Simulation summary

PBE predicts that Pd3Sn in #187 (+2.4% biaxial strain in the (0001) plane) has a density of electronic states g(E) within roughly 0.2 eV on either side of the Fermi level of 0.675 states/eV per atom, a mean carrier speed at the Fermi energy of 3.996 10⁵ m/s, a strain energy of 4.213 meV/atom and an avg. in-plane stress (+ = tension) of 1.554 GPa.

PBEsol gives SbSe2 in #15 an average volume per atom of 27.6 A^3/atom.

PET-MAD-S 1.6 (machine-learned potential) gives Rb2CaZnF6 in #123 (remark: without LO-TO splitting) a highest Γ-point phonon frequency of 490 cm-1.

revPBE predicts that YGaAlN3 in #1 (remark: doubtful: it includes the strain energy of another functional's geometry) has an E − E(Cc ordering) of 2.708 meV/atom.

PET-MAD-S 1.6 (machine-learned potential) gives a sheet of InGaS2 a softest optical mode frequency at q = 0 (negative if unstable) of 53.67 cm-1.

revTPSS gives WVO4 in #65 a magnetization M of 0.36 μB per atom.

PBEsol gives Fe7Co in #229 (+1.2% biaxial strain in the (001) plane) (remark: doubtful) a strain energy of 2.954 meV/atom.

LDA predicts that Mg4TeSe3 in R3m (-3% biaxial strain in the (0001) plane) has an average volume per atom of 26.6 A^3/atom.